crystal, space group, functional, result
Li2O3Pb, C2/c, r2SCAN meta-GGA, electron effective mass at 11° from [101] 0.33 mₑ; electron mass parallel to the b-axis 0.39 mₑ; electron effective mass at 11° from [10−1] 0.43 mₑ
C14H18Cl2HgN2, P-4b2, r²SCAN+rVV10, me* in the ab plane 1.6 mₑ; electron m* (∥ c) 2.3 mₑ
GeMgO5Sn, C2/c, r2SCAN meta-GGA, electron m* at 13° relative to the a–b plane normal 0.32 mₑ; me* perpendicular to that axis 0.33 mₑ
BaUI6, Cc, r²SCAN+rVV10, electron mass parallel to the b-axis 5.4 mₑ; conduction-band effective mass at 2° from the a axis 9.4 mₑ; electron m* at 2° relative to the a–b plane normal 32 mₑ
LiO2PbRb, C2/m, r²SCAN+rVV10, electron mass parallel to the b-axis 0.83 mₑ; effective electron mass at 9° to the c direction 0.84 mₑ; effective mass of electrons at an angle of 9° to the normal of the (100) plane 2.7 mₑ
Co(SH)S, P21/m, r²SCAN+rVV10, conduction-band effective mass at 12° from the a axis 0.33 mₑ; electron mass parallel to the b-axis 0.78 mₑ; electron m* at 12° relative to the a–b plane normal 2.1 mₑ
AgCr4O14Tl3, C2/c, r2SCAN meta-GGA, conduction-band effective mass at 2° from the a axis 4.6 mₑ; electron mass parallel to the b-axis 17 mₑ; electron m* at 2° relative to the a–b plane normal 32 mₑ
Ni3Mn2W(PO4)6, P1, r²SCAN+U, effective electron mass at 22° to the c direction 1.2 mₑ; electron effective mass at 16° from [110] 4.1 mₑ; effective mass of electrons at an angle of 30° to the crystallographic b axis 6.9 mₑ
Br7Ge2Tl3, I4/mmm, r²SCAN+rVV10, me* in the ab plane 0.16 mₑ; electron m* (∥ c) 13 mₑ
LiMnO9P3, P212121, r²SCAN+U, electron mass parallel to the b-axis 0.52 mₑ; effective electron mass in the a direction 0.53 mₑ; electron m* (∥ c) 0.54 mₑ
Br8Hg2Ru, P-1, r²SCAN+rVV10, effective electron mass at 2° to the c direction 2.1 mₑ; conduction-band effective mass at 2° from the a axis 3.2 mₑ
AgGaOS, P21/c, r2SCAN meta-GGA, effective electron mass in the a direction 0.23 mₑ; electron mass parallel to the b-axis 0.38 mₑ; me* (⊥ ab) 0.43 mₑ
AcCsGeS4, P21/m, r²SCAN+rVV10, electron mass parallel to the b-axis 0.46 mₑ; electron effective mass at 19° from [10−1] 0.84 mₑ; [101]-direction electron mass 2.2 mₑ
FeLiN, Pnma, r2SCAN meta-GGA, electron m* (∥ c) 0.40 mₑ; effective electron mass in the a direction 0.90 mₑ; electron mass parallel to the b-axis 1.4 mₑ
Rb4P21I, Cmcm, r²SCAN+rVV10, electron m* (∥ c) 0.61 mₑ; electron mass parallel to the b-axis 1.0 mₑ; effective electron mass in the a direction 4.1 mₑ
FeNb2O9Sr3, P-1, r²SCAN+U, electron effective mass at 12° from [11−1] 0.67 mₑ; electron effective mass at 21° from [1−1−1] 1.2 mₑ; electron effective mass at 16° from [1−11] 2.4 mₑ
Cl6CsSnTi, C2, r²SCAN+U+rVV10, conduction-band effective mass at 2° from the a axis 4.0 mₑ; electron m* at 2° relative to the a–b plane normal 22 mₑ
KLaO4Ti, P4/nmm, r2SCAN meta-GGA, me* in the ab plane 0.61 mₑ
AgBiCo2F8, Cmmm, r²SCAN+U, electron mass parallel to the b-axis 0.89 mₑ; electron m* (∥ c) 1.2 mₑ; effective electron mass in the a direction 1.6 mₑ
CrEr2S4, Pca21, r2SCAN meta-GGA, electron mass parallel to the b-axis 0.34 mₑ; effective electron mass in the a direction 1.1 mₑ; electron m* (∥ c) 1.2 mₑ
MnNa3Se6Ti2, P-1, r2SCAN meta-GGA, electron effective mass at 3° from [1−10] 0.82 mₑ; electron effective mass at 17° from [11−1] 3.5 mₑ; effective electron mass at 8° to the c direction 5.6 mₑ
Sr2GeS4, Pnma, r²SCAN+rVV10, electron m* (∥ c) 0.75 mₑ; electron mass parallel to the b-axis 0.78 mₑ; effective electron mass in the a direction 12 mₑ
As2O3, P42/n, r²SCAN+rVV10, me* in the ab plane 0.91 mₑ; electron m* (∥ c) 1.5 mₑ
CuHoS3Sr, Cmcm, r2SCAN meta-GGA, effective electron mass in the a direction 0.37 mₑ; electron mass parallel to the b-axis 0.88 mₑ; electron m* (∥ c) 0.99 mₑ